Relaxed structures from a DFT study of ZrCp(NMe2)3 adsorbed on hydroxylated rutile SnO2(110), with 4.7 terminal OH and 4.7 bridging OH per nm²

They can include metastable forms and reference structures, such as a clean host or a free molecule. Learned potentials proposed many of the starting structures, and made any amorphous part.

A slab (C11H47N3O108Sn48Zr), relaxed in r2SCAN+rVV10 with the first 90 atoms held:
218
Lattice="11.7086 0 0 4.0184 10.9974 0 0 0 39" pbc="T T F"
H 0.828 0.143 5.003
H 3.453 1.976 5.006
H 6.062 3.806 5
H 8.692 5.643 5.003
H 11.317 7.475 5.007
H 13.927 9.304 5.001
O 2.922 1.295 5.444
O 5.537 3.125 5.444
O 8.164 4.962 5.444
O 10.786 6.794 5.445
O 13.402 8.622 5.445
O 4.319 10.459 5.444
H 6.565 1.755 5.693
H 9.187 3.588 5.692
H 11.807 5.422 5.694
H 2.718 7.256 5.695
H 5.341 9.089 5.694
H 7.963 10.921 5.693
O 7.095 1.01 6.107
O 9.716 2.843 6.107
O 12.337 4.676 6.109
O 3.249 6.51 6.108
O 5.871 8.343 6.108
O 8.492 10.176 6.108
O 9.669 0.12 7.24
O 12.29 1.953 7.241
O 3.202 3.786 7.242
O 5.824 5.619 7.24
O 8.445 7.452 7.241
O 11.066 9.284 7.242
Sn 2.659 1.777 7.392
Sn 5.279 3.61 7.392
Sn 7.901 5.443 7.391
Sn 10.522 7.275 7.392
Sn 13.143 9.109 7.392
Sn 4.056 10.942 7.392
Sn 8.5 1.793 7.465
Sn 11.122 3.626 7.466
Sn 2.034 5.459 7.466
Sn 4.655 7.292 7.465
Sn 7.277 9.125 7.465
Sn 9.898 10.958 7.466
O 4.719 1.633 7.638
O 7.339 3.466 7.635
O 9.961 5.299 7.638
O 12.582 7.132 7.638
O 3.494 8.965 7.635
O 6.116 10.798 7.637
O 7.262 0.776 8.745
O 9.883 2.609 8.745
O 12.504 4.442 8.746
O 3.417 6.274 8.745
O 6.038 8.107 8.745
O 8.659 9.94 8.746
O 11.658 0.071 9.449
O 2.571 1.904 9.449
O 5.192 3.738 9.449
O 7.813 5.571 9.449
O 10.434 7.403 9.45
O 13.056 9.236 9.45
Sn 1.314 0.911 10.747
O 5.114 1.058 10.712
Sn 3.936 2.744 10.747
O 7.735 2.891 10.712
Sn 6.556 4.577 10.747
O 10.356 4.724 10.713
Sn 9.178 6.41 10.747
O 12.977 6.557 10.713
Sn 11.799 8.243 10.747
O 3.89 8.39 10.713
Sn 14.42 10.076 10.748
O 6.511 10.223 10.714
Sn 7.173 0.904 10.802
Sn 9.794 2.737 10.802
Sn 12.415 4.57 10.802
Sn 3.328 6.403 10.802
Sn 5.949 8.236 10.802
Sn 8.57 10.069 10.803
O 9.226 0.759 10.857
O 11.847 2.592 10.857
O 2.76 4.425 10.857
O 5.381 6.258 10.858
O 8.002 8.091 10.858
O 10.623 9.924 10.857
O 2.657 1.782 12.054
O 5.278 3.615 12.054
O 7.899 5.448 12.054
O 10.52 7.28 12.055
O 13.141 9.114 12.055
O 4.054 10.947 12.054
O 7.122 0.977 12.847
O 9.742 2.811 12.848
O 12.366 4.644 12.847
O 3.28 6.477 12.851
O 5.899 8.308 12.852
O 8.517 10.139 12.85
O 9.642 0.166 14.042
O 12.261 1.997 14.043
O 3.176 3.833 14.046
O 5.797 5.664 14.044
O 8.416 7.496 14.047
O 11.041 9.331 14.045
Sn 11.694 0.019 14.102
Sn 2.606 1.854 14.098
Sn 5.228 3.687 14.098
Sn 7.849 5.518 14.098
Sn 10.47 7.353 14.096
Sn 13.094 9.186 14.1
Sn 5.844 0.013 14.152
O 4.666 1.7 14.191
Sn 8.466 1.846 14.153
O 7.287 3.532 14.192
Sn 11.086 3.679 14.15
O 9.908 5.365 14.195
Sn 13.709 5.515 14.155
O 12.53 7.199 14.19
Sn 4.624 7.346 14.161
O 3.443 9.031 14.196
Sn 7.238 9.176 14.163
O 6.062 10.864 14.193
O 12.453 4.511 15.447
O 7.213 0.85 15.451
O 9.831 2.684 15.453
O 3.368 6.354 15.458
O 5.984 8.18 15.471
O 8.612 10.01 15.45
O 10.38 7.485 16.149
O 11.6 0.147 16.163
O 2.513 1.984 16.152
O 5.141 3.823 16.156
O 7.755 5.646 16.157
O 13.013 9.316 16.158
O 5.062 1.126 17.242
O 12.914 6.619 17.233
O 6.462 10.289 17.246
O 7.683 2.956 17.273
O 10.306 4.785 17.268
O 3.845 8.454 17.306
Sn 1.282 0.96 17.435
Sn 3.901 2.797 17.426
Sn 6.519 4.63 17.44
Sn 9.148 6.46 17.419
Sn 11.766 8.297 17.427
Sn 7.117 0.979 17.507
Sn 9.745 2.807 17.508
Sn 12.365 4.643 17.5
Sn 3.27 6.479 17.513
Sn 5.901 8.312 17.544
Sn 8.516 10.142 17.501
Sn 14.387 10.127 17.452
O 9.195 0.803 17.677
O 11.82 2.636 17.669
O 2.731 4.467 17.651
O 5.351 6.304 17.698
O 7.983 8.13 17.673
O 10.594 9.968 17.66
O 2.694 1.747 18.79
O 5.306 3.575 18.796
O 7.944 5.4 18.792
O 10.547 7.25 18.784
O 13.163 9.072 18.797
O 4.087 10.914 18.803
H 3.249 0.998 19.176
H 5.838 2.822 19.199
H 8.48 4.642 19.188
H 11.075 6.512 19.21
H 13.684 8.306 19.199
H 4.626 10.175 19.227
O 2.889 6.908 19.45
O 8.299 10.683 19.437
O 6.828 1.448 19.46
O 9.476 3.296 19.46
O 12.124 5.14 19.452
O 5.725 8.905 19.463
H 13.979 6.244 19.796
H 6.234 0.789 19.852
H 8.944 2.614 19.895
H 11.613 4.46 19.913
H 7.736 10.077 19.948
H 5.593 8.257 20.189
H 4.844 5.94 20.597
H 8.552 6.836 20.599
H 6.571 5.821 20.948
H 1.691 0.658 21.036
H 9.718 9.187 21.099
C 5.598 6.037 21.386
H 3.978 1.263 21.468
C 8.822 7.211 21.574
H 3.518 7.759 21.607
C 9.433 8.455 21.841
H 4.974 10.296 21.881
C 1.696 0.097 21.982
N 5.573 7.371 21.975
H 5.376 5.265 22.14
N 7.034 10.562 22.282
C 3.987 0.633 22.369
C 4.219 7.671 22.445
H 4.995 0.236 22.49
H 1.347 0.782 22.769
C 8.595 6.556 22.81
Zr 7.064 8.573 22.847
H 8.13 5.59 22.94
H 4.197 8.601 23.019
H 3.85 6.874 23.108
H 3.777 1.294 23.224
C 9.57 8.58 23.243
C 9.058 7.402 23.843
H 9.99 9.423 23.772
H 5.97 6.718 24.848
N 6.315 8.789 24.764
H 9.023 7.195 24.902
H 6.583 10.846 25.027
C 5.966 7.596 25.502
C 6.33 9.959 25.609
H 4.959 7.674 25.939
H 5.348 10.126 26.077
H 6.665 7.401 26.332
H 7.062 9.867 26.428

A slab (C11H47N3O108Sn48Zr), relaxed in r2SCAN+rVV10 with the first 90 atoms held:
218
Lattice="11.7086 0 0 4.0184 10.9974 0 0 0 39" pbc="T T F"
H 0.828 0.143 5.003
H 3.453 1.976 5.006
H 6.062 3.806 5
H 8.692 5.643 5.003
H 11.317 7.475 5.007
H 13.927 9.304 5.001
O 2.922 1.295 5.444
O 5.537 3.125 5.444
O 8.164 4.962 5.444
O 10.786 6.794 5.445
O 13.402 8.622 5.445
O 4.319 10.459 5.444
H 6.565 1.755 5.693
H 9.187 3.588 5.692
H 11.807 5.422 5.694
H 2.718 7.256 5.695
H 5.341 9.089 5.694
H 7.963 10.921 5.693
O 7.095 1.01 6.107
O 9.716 2.843 6.107
O 12.337 4.676 6.109
O 3.249 6.51 6.108
O 5.871 8.343 6.108
O 8.492 10.176 6.108
O 9.669 0.12 7.24
O 12.29 1.953 7.241
O 3.202 3.786 7.242
O 5.824 5.619 7.24
O 8.445 7.452 7.241
O 11.066 9.284 7.242
Sn 2.659 1.777 7.392
Sn 5.279 3.61 7.392
Sn 7.901 5.443 7.391
Sn 10.522 7.275 7.392
Sn 13.143 9.109 7.392
Sn 4.056 10.942 7.392
Sn 8.5 1.793 7.465
Sn 11.122 3.626 7.466
Sn 2.034 5.459 7.466
Sn 4.655 7.292 7.465
Sn 7.277 9.125 7.465
Sn 9.898 10.958 7.466
O 4.719 1.633 7.638
O 7.339 3.466 7.635
O 9.961 5.299 7.638
O 12.582 7.132 7.638
O 3.494 8.965 7.635
O 6.116 10.798 7.637
O 7.262 0.776 8.745
O 9.883 2.609 8.745
O 12.504 4.442 8.746
O 3.417 6.274 8.745
O 6.038 8.107 8.745
O 8.659 9.94 8.746
O 11.658 0.071 9.449
O 2.571 1.904 9.449
O 5.192 3.738 9.449
O 7.813 5.571 9.449
O 10.434 7.403 9.45
O 13.056 9.236 9.45
Sn 1.314 0.911 10.747
O 5.114 1.058 10.712
Sn 3.936 2.744 10.747
O 7.735 2.891 10.712
Sn 6.556 4.577 10.747
O 10.356 4.724 10.713
Sn 9.178 6.41 10.747
O 12.977 6.557 10.713
Sn 11.799 8.243 10.747
O 3.89 8.39 10.713
Sn 14.42 10.076 10.748
O 6.511 10.223 10.714
Sn 7.173 0.904 10.802
Sn 9.794 2.737 10.802
Sn 12.415 4.57 10.802
Sn 3.328 6.403 10.802
Sn 5.949 8.236 10.802
Sn 8.57 10.069 10.803
O 9.226 0.759 10.857
O 11.847 2.592 10.857
O 2.76 4.425 10.857
O 5.381 6.258 10.858
O 8.002 8.091 10.858
O 10.623 9.924 10.857
O 2.657 1.782 12.054
O 5.278 3.615 12.054
O 7.899 5.448 12.054
O 10.52 7.28 12.055
O 13.141 9.114 12.055
O 4.054 10.947 12.054
O 12.359 4.644 12.847
O 3.273 6.481 12.845
O 5.896 8.315 12.843
O 8.531 10.136 12.848
O 7.132 0.969 12.852
O 9.75 2.797 12.853
O 9.643 0.163 14.049
O 3.174 3.832 14.028
O 5.798 5.669 14.026
Sn 11.697 0.021 14.095
Sn 2.617 1.857 14.106
O 12.269 2 14.063
Sn 5.232 3.685 14.097
Sn 7.844 5.512 14.11
Sn 13.709 5.509 14.15
Sn 4.622 7.343 14.15
Sn 10.469 7.348 14.097
O 8.414 7.493 14.06
Sn 7.244 9.18 14.141
Sn 13.095 9.182 14.098
O 11.041 9.328 14.053
Sn 5.856 0.018 14.16
O 4.672 1.692 14.175
Sn 8.464 1.842 14.165
O 7.294 3.526 14.176
Sn 11.083 3.677 14.156
O 9.903 5.362 14.192
O 12.529 7.197 14.195
O 3.445 9.031 14.192
O 6.067 10.868 14.194
O 12.449 4.519 15.446
O 3.365 6.352 15.448
O 5.986 8.195 15.441
O 8.607 10.025 15.443
O 7.212 0.859 15.485
O 9.822 2.681 15.466
O 11.607 0.153 16.149
O 5.161 3.794 16.119
O 2.575 1.981 16.17
O 7.741 5.596 16.177
O 10.376 7.471 16.15
O 13.006 9.321 16.156
O 10.303 4.787 17.238
O 12.932 6.628 17.267
O 3.837 8.451 17.274
O 6.473 10.288 17.264
Sn 1.3 0.974 17.405
O 5.098 1.106 17.359
O 7.691 2.916 17.392
Sn 9.128 6.447 17.421
Sn 11.768 8.282 17.418
Sn 14.398 10.122 17.426
Sn 3.947 2.827 17.484
Sn 9.752 2.812 17.521
Sn 6.482 4.6 17.498
Sn 12.359 4.65 17.499
Sn 3.289 6.461 17.506
Sn 5.901 8.313 17.492
Sn 8.526 10.131 17.482
Sn 7.137 0.963 17.572
O 2.701 4.476 17.647
O 5.357 6.334 17.649
O 7.977 8.133 17.649
O 9.215 0.796 17.731
O 11.825 2.631 17.657
O 10.6 9.944 17.652
O 2.671 1.738 18.802
O 5.255 3.648 18.751
O 7.934 5.428 18.812
O 10.543 7.241 18.782
O 13.179 9.066 18.795
O 4.13 10.884 18.762
H 3.19 0.986 19.19
H 8.485 4.69 19.209
H 11.075 6.494 19.193
H 13.714 8.305 19.178
H 4.667 10.134 19.166
O 9.575 3.406 19.454
O 12.064 5.106 19.456
O 3.007 6.943 19.466
O 5.661 8.791 19.458
O 8.272 10.563 19.463
H 6.058 0.425 19.708
O 6.879 0.955 19.667
H 11.421 4.466 19.802
H 2.443 6.272 19.876
H 5.116 8.112 19.88
H 7.73 9.867 19.864
H 9.247 2.73 20.079
H 5.906 2.8 20.318
H 10.446 9.377 20.32
H 9.801 0.105 20.417
H 10.995 1.392 20.555
H 3.772 3.32 20.871
C 10.263 0.801 21.115
H 5.56 4.921 21.065
H 4.09 1.599 21.154
N 5.782 2.838 21.34
C 10.706 9.618 21.338
H 12.89 9.263 21.371
C 4.329 2.61 21.488
H 7.205 4.386 21.453
N 9.26 1.665 21.724
C 6.149 4.229 21.675
H 10.536 3.339 21.784
H 10.815 0.225 21.874
C 11.994 9.559 21.894
Zr 7.285 1.099 21.986
H 8.746 10.201 22.229
C 9.812 10.062 22.343
H 4.016 2.717 22.524
C 9.923 2.735 22.463
H 5.984 4.431 22.73
H 9.193 3.385 22.944
H 10.595 2.329 23.233
C 11.905 9.936 23.255
C 10.554 10.237 23.538
N 7.117 2.089 23.831
H 5.188 2.939 23.925
H 12.725 9.972 23.956
H 8.99 1.233 24.327
H 10.159 10.553 24.491
C 6.008 2.645 24.57
C 8.129 1.701 24.801
H 6.314 3.531 25.147
H 5.608 1.92 25.301
H 8.496 2.581 25.348
H 7.731 0.996 25.549

A slab (C11H47N3O108Sn48Zr), relaxed in r2SCAN+rVV10 with the first 90 atoms held:
218
Lattice="11.7086 0 0 4.0184 10.9974 0 0 0 39" pbc="T T F"
H 0.828 0.143 5.003
H 3.453 1.976 5.006
H 6.062 3.806 5
H 8.692 5.643 5.003
H 11.317 7.475 5.007
H 13.927 9.304 5.001
O 2.922 1.295 5.444
O 5.537 3.125 5.444
O 8.164 4.962 5.444
O 10.786 6.794 5.445
O 13.402 8.622 5.445
O 4.319 10.459 5.444
H 6.565 1.755 5.693
H 9.187 3.588 5.692
H 11.807 5.422 5.694
H 2.718 7.256 5.695
H 5.341 9.089 5.694
H 7.963 10.921 5.693
O 7.095 1.01 6.107
O 9.716 2.843 6.107
O 12.337 4.676 6.109
O 3.249 6.51 6.108
O 5.871 8.343 6.108
O 8.492 10.176 6.108
O 9.669 0.12 7.24
O 12.29 1.953 7.241
O 3.202 3.786 7.242
O 5.824 5.619 7.24
O 8.445 7.452 7.241
O 11.066 9.284 7.242
Sn 2.659 1.777 7.392
Sn 5.279 3.61 7.392
Sn 7.901 5.443 7.391
Sn 10.522 7.275 7.392
Sn 13.143 9.109 7.392
Sn 4.056 10.942 7.392
Sn 8.5 1.793 7.465
Sn 11.122 3.626 7.466
Sn 2.034 5.459 7.466
Sn 4.655 7.292 7.465
Sn 7.277 9.125 7.465
Sn 9.898 10.958 7.466
O 4.719 1.633 7.638
O 7.339 3.466 7.635
O 9.961 5.299 7.638
O 12.582 7.132 7.638
O 3.494 8.965 7.635
O 6.116 10.798 7.637
O 7.262 0.776 8.745
O 9.883 2.609 8.745
O 12.504 4.442 8.746
O 3.417 6.274 8.745
O 6.038 8.107 8.745
O 8.659 9.94 8.746
O 11.658 0.071 9.449
O 2.571 1.904 9.449
O 5.192 3.738 9.449
O 7.813 5.571 9.449
O 10.434 7.403 9.45
O 13.056 9.236 9.45
Sn 1.314 0.911 10.747
O 5.114 1.058 10.712
Sn 3.936 2.744 10.747
O 7.735 2.891 10.712
Sn 6.556 4.577 10.747
O 10.356 4.724 10.713
Sn 9.178 6.41 10.747
O 12.977 6.557 10.713
Sn 11.799 8.243 10.747
O 3.89 8.39 10.713
Sn 14.42 10.076 10.748
O 6.511 10.223 10.714
Sn 7.173 0.904 10.802
Sn 9.794 2.737 10.802
Sn 12.415 4.57 10.802
Sn 3.328 6.403 10.802
Sn 5.949 8.236 10.802
Sn 8.57 10.069 10.803
O 9.226 0.759 10.857
O 11.847 2.592 10.857
O 2.76 4.425 10.857
O 5.381 6.258 10.858
O 8.002 8.091 10.858
O 10.623 9.924 10.857
O 2.657 1.782 12.054
O 5.278 3.615 12.054
O 7.899 5.448 12.054
O 10.52 7.28 12.055
O 13.141 9.114 12.055
O 4.054 10.947 12.054
O 7.121 0.976 12.849
O 9.741 2.81 12.847
O 12.365 4.644 12.846
O 3.281 6.478 12.85
O 5.901 8.309 12.853
O 8.518 10.138 12.852
O 9.643 0.166 14.042
O 12.261 1.996 14.042
O 3.176 3.832 14.046
O 5.798 5.664 14.044
O 8.415 7.495 14.047
O 11.041 9.33 14.048
Sn 11.695 0.019 14.103
Sn 2.606 1.853 14.098
Sn 5.229 3.686 14.098
Sn 11.085 3.677 14.148
Sn 7.849 5.518 14.099
Sn 10.469 7.353 14.095
Sn 13.094 9.186 14.099
Sn 5.843 0.012 14.157
O 4.666 1.7 14.193
Sn 8.465 1.844 14.154
O 7.288 3.531 14.194
O 9.908 5.364 14.194
Sn 13.71 5.514 14.151
O 12.53 7.199 14.191
Sn 4.626 7.347 14.16
O 3.444 9.03 14.196
Sn 7.239 9.176 14.166
O 6.063 10.863 14.194
O 12.452 4.51 15.442
O 7.215 0.849 15.454
O 9.831 2.683 15.454
O 3.369 6.352 15.454
O 5.985 8.18 15.474
O 8.612 10.008 15.457
O 10.375 7.483 16.148
O 11.603 0.145 16.164
O 2.513 1.981 16.152
O 5.142 3.824 16.156
O 7.755 5.647 16.16
O 13.015 9.318 16.157
O 5.064 1.125 17.238
O 12.916 6.616 17.228
O 7.684 2.956 17.277
O 10.305 4.785 17.27
O 3.843 8.451 17.306
O 6.464 10.288 17.252
Sn 1.284 0.96 17.438
Sn 3.902 2.795 17.423
Sn 6.521 4.63 17.442
Sn 9.146 6.46 17.425
Sn 11.768 8.295 17.417
Sn 7.118 0.977 17.509
Sn 9.745 2.807 17.509
Sn 12.366 4.641 17.491
Sn 3.272 6.474 17.504
Sn 5.9 8.311 17.548
Sn 8.516 10.144 17.514
Sn 14.39 10.127 17.453
O 2.73 4.464 17.645
O 9.196 0.802 17.68
O 11.821 2.636 17.668
O 5.352 6.303 17.699
O 7.984 8.133 17.69
O 10.594 9.964 17.663
O 2.696 1.749 18.788
O 5.306 3.573 18.796
O 7.937 5.408 18.799
O 10.567 7.232 18.774
O 13.164 9.065 18.796
O 4.089 10.914 18.806
H 3.258 1.002 19.175
H 5.837 2.82 19.199
H 8.47 4.653 19.197
H 11.1 6.485 19.182
H 13.682 8.298 19.192
H 4.633 10.172 19.224
O 12.119 5.129 19.45
O 2.889 6.878 19.444
O 8.31 10.723 19.443
O 6.828 1.444 19.461
O 9.484 3.294 19.464
O 5.704 8.914 19.46
H 6.231 0.782 19.846
H 2.27 6.209 19.777
H 8.952 2.612 19.898
H 11.598 4.443 19.891
H 7.79 10.135 20.017
H 5.576 8.29 20.207
H 5.042 5.924 20.64
H 7.974 7.997 20.811
H 9.102 6.657 20.942
H 9.703 8.331 20.956
H 1.984 0.853 21.1
H 6.675 5.883 21.323
C 8.902 7.672 21.312
H 3.468 7.711 21.414
C 5.629 6.099 21.551
H 4.391 0.99 21.655
H 5.05 10.523 21.758
C 1.872 0.192 21.973
N 5.478 7.469 22.024
N 7.098 10.435 22.232
H 5.284 5.372 22.303
C 4.082 7.767 22.318
C 4.2 0.314 22.502
H 3.975 8.774 22.731
H 9.128 10.729 22.674
H 1.59 0.837 22.824
N 8.766 7.693 22.758
H 10.172 6.164 23.098
H 3.663 7.06 23.052
Zr 6.943 8.53 23.087
H 10.833 7.802 23.151
H 4.027 0.949 23.387
C 9.951 7.196 23.407
H 9.834 7.208 24.49
H 4.581 9.531 24.945
H 5.089 6.897 25.109
C 5.547 9.079 25.114
C 5.814 7.691 25.208
C 6.766 9.775 25.293
H 6.892 10.847 25.27
C 7.199 7.532 25.427
H 7.718 6.591 25.522
C 7.787 8.821 25.482
H 8.835 9.037 25.624

A slab (C11H47N3O108Sn48Zr), relaxed in r2SCAN+rVV10 with the first 90 atoms held:
218
Lattice="11.7086 0 0 4.0184 10.9974 0 0 0 39" pbc="T T F"
H 0.828 0.143 5.003
H 3.453 1.976 5.006
H 6.062 3.806 5
H 8.692 5.643 5.003
H 11.317 7.475 5.007
H 13.927 9.304 5.001
O 2.922 1.295 5.444
O 5.537 3.125 5.444
O 8.164 4.962 5.444
O 10.786 6.794 5.445
O 13.402 8.622 5.445
O 4.319 10.459 5.444
H 6.565 1.755 5.693
H 9.187 3.588 5.692
H 11.807 5.422 5.694
H 2.718 7.256 5.695
H 5.341 9.089 5.694
H 7.963 10.921 5.693
O 7.095 1.01 6.107
O 9.716 2.843 6.107
O 12.337 4.676 6.109
O 3.249 6.51 6.108
O 5.871 8.343 6.108
O 8.492 10.176 6.108
O 9.669 0.12 7.24
O 12.29 1.953 7.241
O 3.202 3.786 7.242
O 5.824 5.619 7.24
O 8.445 7.452 7.241
O 11.066 9.284 7.242
Sn 2.659 1.777 7.392
Sn 5.279 3.61 7.392
Sn 7.901 5.443 7.391
Sn 10.522 7.275 7.392
Sn 13.143 9.109 7.392
Sn 4.056 10.942 7.392
Sn 8.5 1.793 7.465
Sn 11.122 3.626 7.466
Sn 2.034 5.459 7.466
Sn 4.655 7.292 7.465
Sn 7.277 9.125 7.465
Sn 9.898 10.958 7.466
O 4.719 1.633 7.638
O 7.339 3.466 7.635
O 9.961 5.299 7.638
O 12.582 7.132 7.638
O 3.494 8.965 7.635
O 6.116 10.798 7.637
O 7.262 0.776 8.745
O 9.883 2.609 8.745
O 12.504 4.442 8.746
O 3.417 6.274 8.745
O 6.038 8.107 8.745
O 8.659 9.94 8.746
O 11.658 0.071 9.449
O 2.571 1.904 9.449
O 5.192 3.738 9.449
O 7.813 5.571 9.449
O 10.434 7.403 9.45
O 13.056 9.236 9.45
Sn 1.314 0.911 10.747
O 5.114 1.058 10.712
Sn 3.936 2.744 10.747
O 7.735 2.891 10.712
Sn 6.556 4.577 10.747
O 10.356 4.724 10.713
Sn 9.178 6.41 10.747
O 12.977 6.557 10.713
Sn 11.799 8.243 10.747
O 3.89 8.39 10.713
Sn 14.42 10.076 10.748
O 6.511 10.223 10.714
Sn 7.173 0.904 10.802
Sn 9.794 2.737 10.802
Sn 12.415 4.57 10.802
Sn 3.328 6.403 10.802
Sn 5.949 8.236 10.802
Sn 8.57 10.069 10.803
O 9.226 0.759 10.857
O 11.847 2.592 10.857
O 2.76 4.425 10.857
O 5.381 6.258 10.858
O 8.002 8.091 10.858
O 10.623 9.924 10.857
O 2.657 1.782 12.054
O 5.278 3.615 12.054
O 7.899 5.448 12.054
O 10.52 7.28 12.055
O 13.141 9.114 12.055
O 4.054 10.947 12.054
O 12.357 4.644 12.847
O 3.272 6.481 12.845
O 5.894 8.315 12.843
O 8.53 10.136 12.848
O 7.131 0.969 12.852
O 9.749 2.798 12.853
O 9.641 0.164 14.048
O 3.172 3.833 14.027
O 5.796 5.669 14.025
Sn 11.695 0.022 14.095
Sn 2.615 1.858 14.105
O 12.267 2.001 14.063
Sn 5.23 3.685 14.096
Sn 7.842 5.513 14.11
Sn 4.62 7.343 14.149
Sn 10.467 7.349 14.097
O 8.412 7.493 14.059
Sn 7.242 9.181 14.14
Sn 13.093 9.183 14.099
O 11.04 9.329 14.053
Sn 5.855 0.019 14.16
O 4.671 1.693 14.175
Sn 8.463 1.842 14.165
O 7.293 3.527 14.176
Sn 11.081 3.678 14.157
O 9.902 5.363 14.193
Sn 13.707 5.51 14.15
O 12.528 7.198 14.195
O 3.443 9.032 14.193
O 6.065 10.868 14.194
O 12.446 4.52 15.446
O 3.362 6.353 15.448
O 5.983 8.195 15.441
O 8.605 10.026 15.442
O 7.209 0.86 15.485
O 9.82 2.682 15.466
O 11.603 0.154 16.149
O 5.158 3.796 16.118
O 2.571 1.982 16.168
O 7.738 5.598 16.176
O 10.373 7.472 16.15
O 13.002 9.323 16.157
O 10.299 4.789 17.24
O 12.928 6.63 17.268
O 3.833 8.454 17.275
O 6.469 10.29 17.261
Sn 1.296 0.976 17.405
O 5.093 1.108 17.356
O 7.688 2.918 17.391
Sn 9.124 6.449 17.421
Sn 11.764 8.284 17.419
Sn 14.394 10.124 17.428
Sn 3.943 2.829 17.481
Sn 9.748 2.814 17.522
Sn 6.479 4.602 17.496
Sn 12.355 4.652 17.5
Sn 3.286 6.463 17.507
Sn 5.897 8.315 17.492
Sn 8.521 10.134 17.48
Sn 7.132 0.965 17.573
O 2.697 4.478 17.646
O 5.354 6.336 17.649
O 7.973 8.135 17.649
O 9.21 0.798 17.732
O 11.821 2.632 17.657
O 10.595 9.946 17.654
O 5.25 3.65 18.748
O 2.667 1.74 18.8
O 7.93 5.43 18.812
O 10.54 7.243 18.784
O 13.174 9.069 18.798
O 4.125 10.887 18.763
H 3.187 0.986 19.186
H 8.481 4.692 19.209
H 11.071 6.496 19.194
H 13.709 8.308 19.181
H 4.663 10.138 19.167
O 9.571 3.403 19.456
O 12.061 5.108 19.457
O 3.004 6.944 19.467
O 5.66 8.795 19.458
O 8.259 10.569 19.459
H 6.048 0.43 19.706
O 6.868 0.961 19.667
H 11.42 4.466 19.805
H 2.44 6.272 19.875
H 5.116 8.116 19.882
H 7.715 9.874 19.858
H 9.235 2.727 20.078
H 5.876 2.805 20.312
H 10.406 9.387 20.332
H 9.735 0.079 20.417
H 10.95 1.348 20.543
H 3.751 3.358 20.864
H 5.561 4.935 21.035
C 10.214 0.769 21.11
H 4.045 1.636 21.164
N 5.755 2.852 21.334
H 7.2 4.382 21.431
H 12.823 9.249 21.439
C 10.646 9.635 21.353
C 4.299 2.646 21.487
N 9.231 1.649 21.728
C 6.141 4.243 21.653
H 10.541 3.296 21.787
H 10.765 0.185 21.864
C 11.921 9.562 21.939
Zr 7.249 1.113 21.992
H 8.676 10.255 22.194
C 9.736 10.101 22.334
C 9.918 2.704 22.467
H 3.989 2.767 22.523
H 5.978 4.46 22.706
H 9.203 3.368 22.951
H 10.584 2.285 23.234
C 11.806 9.954 23.294
C 10.454 10.276 23.543
N 7.09 2.119 23.829
H 5.174 2.997 23.912
H 12.61 9.984 24.013
H 8.949 1.237 24.337
H 10.042 10.609 24.485
C 5.987 2.695 24.562
C 8.091 1.719 24.805
H 6.304 3.579 25.135
H 5.574 1.98 25.295
H 8.468 2.595 25.352
H 7.679 1.021 25.553
